Relaxed structures from a DFT study of Si on C's site at the Si core of the 90° Shockley partial in SiC (F-43m)

They can include metastable forms and reference structures, such as a clean host or a free molecule. Learned potentials proposed many of the starting structures, and made any amorphous part.

The defect in the dipole's cell (C287Si289), relaxed in r2SCAN:
576
Lattice="15.0888 -15.1411 0.0158 16.9147 15.1411 -0.0209 0 0 12.3218" pbc="T T T"
C 12.053 -10.418 0.01
Si 13.835 -9.783 0.009
C 8.444 -7.882 0.017
C 13.824 -7.89 0.007
Si 15.607 -7.257 0.006
C 15.646 -5.366 0.007
C 20.926 -5.378 0.006
Si 22.698 -4.781 0.022
Si 6.605 -4.69 0.011
Si 12.094 -4.732 0.004
Si 17.432 -4.734 0.004
C 22.752 -2.896 0.024
C 27.845 -2.916 0.007
C 6.532 -2.796 0.005
C 12.197 -2.843 0.005
C 17.539 -2.844 0.002
Si 2.875 -2.193 0.01
Si 14.034 -2.204 0.006
C 2.61 -0.307 0.031
C 14.294 -0.316 0.008
Si 0.806 0.321 0.003
Si 6.035 0.369 0.011
C 16.298 2.215 -0.001
C 27.267 2.157 0.005
Si 18.097 2.847 -0.005
Si 29.041 2.828 -0.007
Si 13.073 2.965 -0.001
C 18.164 4.738 0.001
C 23.552 4.684 0.029
C 12.905 4.818 0.005
Si 25.353 5.331 0.004
Si 14.66 5.411 0.003
Si 19.958 5.359 0.005
C 9.336 7.248 -0.004
C 14.652 7.278 0.006
C 19.972 7.258 0.002
Si 11.102 7.854 0.019
Si 16.412 7.901 0
Si 21.76 7.892 0.007
C 11.08 9.717 0.047
C 16.369 9.784 -0.004
C 21.735 9.794 -0.004
Si 12.827 10.356 0.005
Si 18.132 10.415 -0.008
C 18.032 12.302 -0.016
Si 14.47 12.908 -0.018
Si 23.548 2.758 0.065
Si 24.523 -2.321 0.17
Si 10.884 0.154 0.153
C 25.057 -0.498 0.606
Si 8.799 0.479 1.175
C 26.59 -0.493 1.316
C 13.048 -12.937 1.546
Si 14.809 -12.298 1.549
C 14.735 -10.41 1.548
C 20.023 -10.364 1.529
Si 16.502 -9.773 1.546
C 11.131 -7.891 1.547
C 16.49 -7.886 1.545
C 21.772 -7.879 1.537
Si 12.932 -7.263 1.549
Si 18.259 -7.25 1.543
C 18.292 -5.368 1.543
C 7.551 -5.298 1.549
Si 20.066 -4.751 1.545
Si 9.369 -4.669 1.513
Si 14.773 -4.735 1.548
C 20.15 -2.866 1.54
C 9.415 -2.744 1.462
Si 16.698 -2.204 1.541
C 22.174 -0.378 1.489
C 16.941 -0.317 1.528
Si 18.767 0.314 1.499
Si 30.171 0.31 1.51
C 3.248 2.229 1.531
C 18.973 2.202 1.53
C 8.387 2.293 1.497
Si 20.804 2.808 1.534
Si 4.967 2.907 1.515
C 15.511 4.741 1.545
C 20.853 4.713 1.543
C 26.244 4.666 1.539
Si 6.69 5.405 1.508
Si 11.988 5.384 1.549
Si 17.288 5.373 1.543
C 17.298 7.264 1.541
C 22.67 7.255 1.549
Si 13.749 7.878 1.547
Si 19.077 7.895 1.541
C 13.714 9.753 1.549
C 19.044 9.791 1.536
Si 15.464 10.397 1.536
Si 20.824 10.434 1.535
C 15.37 12.281 1.523
Si 17.109 12.931 1.523
C 16.883 14.82 1.517
Si 11.131 -9.807 1.551
Si 23.541 -7.286 1.551
Si 7.547 -7.231 1.559
C 12.97 -5.365 1.551
C 23.539 -5.439 1.558
Si 25.29 -4.835 1.625
C 3.827 -2.81 1.554
C 14.881 -2.841 1.551
Si 21.924 -2.268 1.553
Si 26.965 -2.329 1.555
Si 11.354 -2.21 1.565
Si 5.613 -2.14 1.568
C 5.331 -0.253 1.611
Si 3.474 0.345 1.562
Si 13.508 0.32 1.569
C 13.721 2.213 1.583
Si 26.269 2.727 1.551
Si 15.476 2.849 1.565
C 10.194 4.853 1.574
Si 22.658 5.331 1.568
C 11.988 7.248 1.558
C 25.263 -2.993 1.715
C 11.788 -0.385 1.66
C 24.386 2.109 1.656
Si 10.087 3.017 1.729
Si 23.922 0.235 1.869
C 9.084 -0.283 2.906
Si 8.603 -2.111 3.03
C 29.275 -0.337 3.01
Si 21.344 0.273 3.019
Si 27.4 0.264 2.963
Si 7.534 2.944 3.033
C 7.566 4.804 3.046
C 15.707 -12.929 3.087
Si 17.454 -12.287 3.091
C 12.049 -10.426 3.088
C 17.389 -10.403 3.085
Si 13.832 -9.788 3.086
Si 19.142 -9.758 3.079
C 8.443 -7.885 3.097
C 13.824 -7.895 3.086
C 19.128 -7.886 3.081
Si 15.607 -7.26 3.085
Si 20.891 -7.27 3.079
Si 10.238 -7.237 3.086
C 15.647 -5.37 3.085
C 20.902 -5.413 3.084
C 10.26 -5.313 3.075
Si 22.667 -4.839 3.092
Si 12.09 -4.732 3.1
Si 17.432 -4.735 3.083
Si 6.654 -4.636 3.095
C 22.675 -3.014 3.089
C 27.847 -2.902 3.102
C 12.182 -2.85 3.123
C 17.537 -2.848 3.081
C 6.647 -2.668 3.093
Si 2.866 -2.197 3.088
Si 14.031 -2.202 3.099
Si 19.327 -2.221 3.077
C 2.619 -0.307 3.086
C 14.309 -0.315 3.12
C 19.551 -0.333 3.057
Si 0.818 0.321 3.069
Si 10.864 0.327 3.112
Si 16.116 0.322 3.092
C 11.018 2.225 3.132
C 16.322 2.21 3.096
C 21.665 2.16 3.097
C 27.242 2.163 3.064
C 5.786 2.355 3.078
Si 18.11 2.843 3.082
Si 29.029 2.817 3.059
Si 12.798 2.852 3.085
C 12.846 4.733 3.084
C 18.17 4.738 3.081
C 23.549 4.683 3.129
Si 25.354 5.328 3.087
Si 9.321 5.437 3.096
Si 14.622 5.362 3.082
Si 19.964 5.362 3.084
C 14.629 7.244 3.085
C 9.325 7.28 3.095
C 19.981 7.267 3.081
Si 11.103 7.853 3.104
Si 16.398 7.883 3.081
Si 21.775 7.908 3.085
C 11.089 9.704 3.13
C 16.36 9.77 3.076
C 21.764 9.831 3.076
Si 12.826 10.36 3.095
Si 18.125 10.407 3.073
C 18.025 12.296 3.063
Si 14.464 12.916 3.055
Si 6.002 0.506 3.215
Si 23.537 2.759 3.186
Si 24.357 -2.345 3.267
C 23.846 -0.511 3.731
Si 8.095 0.513 4.254
C 22.307 -0.498 4.404
C 26.733 -0.38 4.548
C 13.032 -12.942 4.621
Si 14.801 -12.305 4.625
C 14.73 -10.415 4.627
C 20.016 -10.359 4.631
Si 11.15 -9.785 4.63
Si 16.497 -9.776 4.625
C 11.142 -7.879 4.625
C 16.486 -7.89 4.625
C 21.769 -7.873 4.621
Si 12.939 -7.262 4.629
Si 18.254 -7.253 4.621
Si 23.535 -7.265 4.644
Si 7.546 -7.232 4.637
C 12.98 -5.373 4.63
C 18.286 -5.375 4.623
C 23.538 -5.415 4.648
C 7.551 -5.302 4.634
Si 20.058 -4.763 4.621
Si 9.368 -4.669 4.626
Si 14.78 -4.738 4.627
C 20.136 -2.89 4.62
C 3.806 -2.832 4.623
C 14.894 -2.849 4.629
C 9.406 -2.741 4.625
Si 21.906 -2.323 4.61
Si 26.959 -2.271 4.632
Si 16.704 -2.208 4.624
Si 5.573 -2.145 4.628
C 16.95 -0.322 4.625
Si 3.41 0.335 4.646
Si 18.751 0.315 4.605
Si 30.149 0.307 4.569
C 3.234 2.228 4.624
C 13.647 2.217 4.625
C 18.967 2.205 4.622
C 8.425 2.325 4.553
Si 15.436 2.844 4.621
Si 20.787 2.822 4.624
Si 26.34 2.807 4.637
Si 4.953 2.913 4.624
Si 10.187 2.901 4.63
C 15.496 4.733 4.622
C 20.846 4.722 4.628
C 26.28 4.71 4.622
C 10.206 4.772 4.614
Si 22.652 5.343 4.65
Si 6.684 5.407 4.594
Si 11.979 5.37 4.627
Si 17.279 5.365 4.62
C 11.984 7.236 4.638
C 17.291 7.256 4.62
C 22.667 7.261 4.631
Si 13.746 7.866 4.627
Si 19.072 7.887 4.62
C 13.715 9.741 4.627
C 19.037 9.78 4.613
Si 15.461 10.395 4.615
Si 20.815 10.422 4.614
C 15.368 12.285 4.601
Si 17.108 12.93 4.601
C 16.884 14.822 4.582
Si 25.298 -4.822 4.685
C 25.277 -2.971 4.74
Si 11.303 -2.172 4.66
C 5.156 -0.283 4.68
C 11.582 -0.285 4.707
Si 13.445 0.333 4.652
C 24.56 2.143 4.741
Si 24.989 0.261 4.954
C 7.819 -0.284 5.963
Si 21.52 0.262 6.049
Si 8.32 -2.139 6.096
C 19.642 -0.338 6.103
C 29.358 -0.341 6.125
Si 27.566 0.263 6.081
C 21.702 2.16 6.138
C 5.856 2.259 6.141
Si 7.568 2.941 6.097
C 7.566 4.798 6.125
Si 9.332 5.397 6.146
C 18.028 12.297 6.145
Si 14.469 12.906 6.143
C 15.694 -12.93 6.168
Si 17.439 -12.286 6.169
C 12.053 -10.419 6.171
C 17.384 -10.398 6.166
Si 13.836 -9.786 6.17
Si 19.134 -9.738 6.16
C 8.445 -7.881 6.178
C 13.827 -7.896 6.168
C 19.129 -7.865 6.162
Si 15.608 -7.26 6.167
Si 10.244 -7.245 6.165
Si 20.897 -7.246 6.159
C 15.649 -5.37 6.168
C 20.923 -5.374 6.166
C 10.276 -5.333 6.153
Si 22.694 -4.773 6.183
Si 6.602 -4.694 6.172
Si 12.097 -4.729 6.165
Si 17.434 -4.736 6.165
C 22.751 -2.891 6.185
C 27.844 -2.917 6.168
C 6.524 -2.804 6.167
C 12.204 -2.839 6.165
C 17.544 -2.848 6.163
Si 2.871 -2.197 6.171
Si 14.041 -2.205 6.166
Si 19.341 -2.22 6.154
C 2.607 -0.311 6.19
C 14.302 -0.321 6.167
Si 0.803 0.319 6.163
Si 16.101 0.32 6.154
Si 6.041 0.362 6.176
C 16.29 2.209 6.16
C 27.266 2.157 6.166
C 11.075 2.341 6.151
Si 18.092 2.843 6.156
Si 23.55 2.758 6.226
Si 29.041 2.827 6.154
Si 12.829 2.895 6.161
C 18.158 4.734 6.162
C 23.553 4.684 6.19
C 12.866 4.762 6.166
Si 25.354 5.332 6.166
Si 14.63 5.376 6.164
Si 19.955 5.357 6.166
C 9.332 7.251 6.157
C 14.635 7.254 6.167
C 19.969 7.255 6.163
Si 11.1 7.854 6.18
Si 16.4 7.887 6.161
Si 21.758 7.889 6.168
C 11.079 9.717 6.208
C 16.362 9.774 6.156
C 21.732 9.79 6.157
Si 12.826 10.355 6.166
Si 18.126 10.408 6.153
Si 24.522 -2.319 6.331
Si 10.916 0.493 6.304
C 25.057 -0.497 6.767
Si 8.806 0.51 7.324
C 26.59 -0.493 7.476
C 9.413 -2.734 7.611
C 8.432 2.326 7.615
Si 10.191 2.948 7.649
C 13.047 -12.938 7.707
Si 14.807 -12.299 7.711
C 14.735 -10.411 7.71
C 20.016 -10.362 7.686
Si 11.132 -9.808 7.713
Si 16.5 -9.773 7.708
C 11.132 -7.892 7.708
C 16.489 -7.887 7.707
C 21.766 -7.87 7.694
Si 12.934 -7.267 7.707
Si 23.535 -7.275 7.703
Si 7.547 -7.23 7.72
Si 18.258 -7.249 7.705
C 12.975 -5.372 7.705
C 18.292 -5.368 7.706
C 23.536 -5.431 7.716
C 7.552 -5.296 7.709
Si 9.37 -4.664 7.67
Si 14.777 -4.738 7.707
Si 20.065 -4.75 7.707
C 20.151 -2.866 7.702
C 3.822 -2.814 7.715
C 14.888 -2.845 7.708
Si 21.924 -2.266 7.716
Si 26.965 -2.328 7.715
Si 11.347 -2.167 7.686
Si 16.703 -2.207 7.7
Si 5.607 -2.144 7.727
C 22.174 -0.377 7.652
C 11.762 -0.314 7.749
C 16.947 -0.321 7.686
Si 3.468 0.343 7.72
Si 13.506 0.321 7.721
Si 18.771 0.312 7.659
Si 30.17 0.31 7.671
C 3.238 2.228 7.686
C 13.657 2.215 7.699
C 18.98 2.2 7.685
Si 26.27 2.727 7.713
Si 15.437 2.847 7.699
Si 20.807 2.807 7.692
Si 4.953 2.907 7.665
C 15.499 4.735 7.703
C 20.853 4.712 7.703
C 26.245 4.666 7.7
C 10.211 4.801 7.691
Si 22.659 5.331 7.728
Si 6.68 5.415 7.659
Si 11.985 5.381 7.703
Si 17.279 5.368 7.702
C 11.986 7.244 7.717
C 17.292 7.259 7.702
C 22.67 7.255 7.71
Si 13.746 7.872 7.708
Si 19.073 7.892 7.701
C 13.712 9.749 7.709
C 19.041 9.787 7.696
Si 15.462 10.394 7.697
Si 20.821 10.431 7.696
C 15.369 12.279 7.684
Si 17.107 12.929 7.684
C 16.882 14.819 7.678
Si 25.289 -4.833 7.785
C 5.322 -0.259 7.767
C 24.388 2.109 7.818
C 25.262 -2.991 7.876
Si 23.922 0.235 8.031
C 9.084 -0.272 9.052
Si 27.4 0.265 9.124
C 11.011 2.227 9.148
Si 7.518 2.963 9.138
C 15.706 -12.929 9.249
C 12.049 -10.425 9.25
C 17.389 -10.403 9.247
Si 13.833 -9.788 9.249
Si 19.142 -9.758 9.24
C 13.825 -7.895 9.248
C 19.128 -7.886 9.243
Si 15.607 -7.26 9.247
Si 20.891 -7.269 9.241
Si 10.238 -7.236 9.245
C 15.647 -5.37 9.247
C 20.902 -5.412 9.247
C 10.26 -5.31 9.232
Si 12.09 -4.729 9.24
Si 17.432 -4.735 9.246
C 12.182 -2.845 9.239
C 17.537 -2.848 9.244
Si 2.865 -2.197 9.249
Si 14.032 -2.202 9.248
Si 19.327 -2.221 9.24
Si 8.601 -2.103 9.182
C 2.616 -0.307 9.246
C 19.551 -0.333 9.219
C 29.276 -0.337 9.171
Si 0.816 0.321 9.23
Si 10.862 0.329 9.244
Si 16.117 0.322 9.243
Si 21.344 0.273 9.181
C 16.323 2.21 9.222
C 27.242 2.163 9.226
C 5.779 2.351 9.21
Si 18.111 2.843 9.226
Si 29.03 2.817 9.221
Si 12.796 2.853 9.231
C 12.846 4.733 9.243
C 18.17 4.738 9.237
C 7.561 4.818 9.188
Si 25.354 5.328 9.247
Si 9.321 5.439 9.208
Si 14.622 5.362 9.243
Si 19.964 5.362 9.242
C 14.629 7.244 9.246
C 9.326 7.281 9.229
C 19.982 7.267 9.24
Si 16.398 7.883 9.242
Si 21.775 7.908 9.245
C 16.36 9.77 9.237
C 21.764 9.832 9.236
Si 18.124 10.407 9.234
C 18.024 12.295 9.225
Si 14.464 12.916 9.216
Si 17.453 -12.287 9.251
C 8.444 -7.885 9.257
Si 22.667 -4.839 9.253
Si 6.654 -4.635 9.254
C 22.675 -3.014 9.251
C 27.847 -2.902 9.263
C 6.646 -2.666 9.251
C 14.309 -0.316 9.268
C 21.666 2.16 9.258
Si 23.537 2.76 9.347
C 23.549 4.683 9.29
Si 11.104 7.854 9.261
C 11.089 9.705 9.289
Si 12.826 10.36 9.255
Si 24.357 -2.345 9.429
Si 5.992 0.502 9.365
C 23.846 -0.511 9.894
Si 8.082 0.522 10.393
Si 10.061 2.976 10.544
C 22.307 -0.498 10.567
C 26.733 -0.38 10.709
Si 30.15 0.308 10.73
C 13.715 2.214 10.739
C 8.346 2.343 10.656
C 10.19 4.823 10.732
C 16.885 14.823 10.744
C 13.034 -12.941 10.783
Si 14.803 -12.303 10.788
C 14.732 -10.414 10.789
C 20.022 -10.361 10.789
Si 11.15 -9.784 10.79
Si 16.5 -9.776 10.788
C 11.141 -7.877 10.785
C 16.487 -7.889 10.787
C 21.774 -7.877 10.782
Si 12.937 -7.257 10.787
Si 18.256 -7.254 10.784
Si 23.542 -7.275 10.797
Si 7.546 -7.231 10.798
C 12.975 -5.364 10.784
C 18.287 -5.375 10.786
C 23.541 -5.422 10.806
C 7.551 -5.3 10.794
Si 20.059 -4.764 10.785
Si 25.299 -4.823 10.845
Si 9.367 -4.669 10.784
Si 14.777 -4.735 10.786
C 20.136 -2.89 10.783
C 3.808 -2.829 10.784
C 14.887 -2.845 10.787
C 9.41 -2.74 10.775
Si 21.907 -2.324 10.773
Si 26.959 -2.271 10.793
Si 11.314 -2.208 10.783
Si 16.7 -2.204 10.784
Si 5.576 -2.141 10.789
C 11.611 -0.356 10.803
C 5.151 -0.28 10.838
C 16.943 -0.318 10.784
Si 3.408 0.336 10.804
Si 13.451 0.331 10.805
Si 18.747 0.318 10.765
C 3.241 2.229 10.781
C 18.961 2.208 10.777
Si 15.476 2.846 10.754
Si 20.785 2.823 10.782
Si 26.339 2.807 10.798
Si 4.963 2.912 10.776
C 15.509 4.739 10.78
C 20.846 4.724 10.788
C 26.28 4.711 10.783
Si 22.652 5.344 10.81
Si 6.691 5.403 10.751
Si 11.983 5.374 10.78
Si 17.288 5.37 10.778
C 11.986 7.24 10.798
C 17.296 7.26 10.78
C 22.667 7.262 10.791
Si 13.749 7.872 10.788
Si 19.076 7.89 10.78
C 13.716 9.745 10.788
C 19.04 9.783 10.774
Si 15.463 10.398 10.776
Si 20.818 10.425 10.774
C 15.369 12.287 10.762
Si 17.109 12.932 10.762
C 25.277 -2.972 10.901
C 24.559 2.143 10.902
Si 24.989 0.261 11.115
C 7.808 -0.266 12.111
Si 21.517 0.263 12.21
Si 27.566 0.263 12.242
C 15.701 -12.929 12.33
Si 17.448 -12.286 12.331
C 17.39 -10.398 12.328
Si 19.142 -9.742 12.322
C 19.134 -7.868 12.324
Si 20.903 -7.252 12.322
Si 10.242 -7.245 12.326
C 10.273 -5.334 12.314
Si 19.338 -2.218 12.315
Si 8.333 -2.129 12.255
C 19.638 -0.336 12.264
C 29.359 -0.34 12.286
Si 16.098 0.325 12.316
C 21.697 2.161 12.299
C 5.857 2.262 12.303
Si 11.063 2.28 12.301
Si 7.574 2.934 12.261
C 7.573 4.79 12.289
Si 9.334 5.392 12.308
